B2 tin(II) telluride (pressurized to 4 GPa) was studied in v2-sregTM, where its N(E) within ~0.2 eV of E_F equals 0.652 states/eV per atom and its mean carrier speed at the Fermi energy equals 8.445 10⁵ m/s.

Within MS-PBEl, MoNbSeTe3 [P-6m2, No. 187] is found to have a calculated band gap of 0.00 eV.

C7H9NO2Se [P1, No. 1] (fixed C7H9NO2S cell) was studied in HSE06+D3(BJ) (remark: doubtful), where its hole eff. mass (directional harmonic avg.) equals 2.884 mₑ.

CClN [Pmmn, No. 59] (pressurized to 3 GPa) was studied in LDA, where its hole eff. mass (directional harmonic avg.) equals 1.758 mₑ.

Within GAM, ZnCd2MgS4 [P-42m, No. 111] is found to have a mean atomic volume of 24.2 Å^3/atom.

Ti3Ba4O10 [I4/mmm, No. 139] was studied in MACE-MPA-0 (machine-learned potential) (remark: without LO-TO splitting), where its top zone-centre optical mode equals 642 cm^-1.

hexagonal lithium peroxide (under uniaxial strain of +1.5% in the [1-100] direction, other dimensions fixed) was studied in GLLB-SC, where its electron effective mass equals 1.02 mₑ.

Ag2ZnSiO4 [C2/m] was studied in r²SCAN, where its crystallographic density D_x equals 6.793 g/cm^3, its mean nearest-neighbour distance equals 1.905 Å, its a equals 12.26 Å, its lattice parameter b equals 2.858 Å, its c lattice constant equals 5.234 Å and its β angle of the conventional unit cell equals 95.67 °.

Within r2SCAN+D3(BJ)-ATM, ordered Hf0.25Ti0.75O2 [Immm, No. 71] is found to have a hole eff. mass (directional harmonic avg.) of 2.254 mₑ.

Within PBEsol, MnNi3Al2 [P4/mmm] is found to have a mean atomic volume of 11.8 Å^3/atom.

Cs2Cu2ZrTe4 [C222] (-2.25% biaxial strain in the (001) plane) was studied in WC, where its calculated band gap equals 1.19 eV.

CsAuHgO2 [Cmme] was studied in evGW@r2SCAN, where its calculated minimum direct band gap equals 2.723 eV.

CrAuTe2 [Cm, No. 8] was studied in r²SCAN (remark: not the ground state), where its mean atomic volume equals 26.1 Å^3/atom.

Within PBEsol, Co2Cr [Cm, No. 8] is found to have an a of 8.971 Å, a lattice parameter b of 2.447 Å, a c lattice constant of 5.797 Å, a crystallographic density D_x of 9.148 g/cm^3, a mean nearest-neighbour distance of 2.417 Å and a β angle of the conventional unit cell of 104.3 °.

C3H6N8 [P-1, No. 2] (pressurized to 2 GPa) was studied in HSE06+D3(BJ), where its calculated band gap equals 5.24 eV.

Within LDA, Cu3La3Sb4 [I-43d, No. 220] (pressurized to 2 GPa) is found to have a calculated minimum direct band gap of 0.345 eV.

Hf2MgN [C2/m, No. 12] was studied in PET-OMat-S (machine-learned potential), where its lowest ω_opt(Γ) (< 0 if imaginary) equals 103.8 cm^-1.

Al2Ag3Co2 [C2/m, No. 12] was studied in v2-sregTM, where its N(E) within ~0.2 eV of E_F equals 0.575 states/eV per atom.

Within PBEsol, Ti5Mo4 [P-3m1] is found to have a bulk modulus K of 167 GPa.

BiLa6Se8 [Fm-3m, No. 225] was studied in PET-OMat-S (machine-learned potential), where its E_f equals -1.71 eV/atom.

MgCu2SiS4 [I-42m] was studied in LDA, where its bulk modulus K equals 92 GPa.

Y2S2Te [Immm, No. 71] was studied in HSE06, where its calculated minimum direct band gap equals 2.896 eV.

Within r²SCAN, Cu2AgI4 [P-42m, No. 111] is found to have an a of 5.986 Å, a c lattice constant of 6.345 Å, a crystallographic density D_x of 5.424 g/cm^3, a mean nearest-neighbour distance of 2.620 Å, a shortest I–X distance (X in the first shell) of 2.592 Å and a longest center-to-vertex distance in the I coordination polyhedron of 2.789 Å.

Within PET-OMat-S (machine-learned potential), Al4Cr [I4/m, No. 87] is found to have an E_f of -0.09 eV/atom. Experimentally, Al4Cr (phase not stated) has a formation enthalpy of -16.4 kcal/mol (298 K).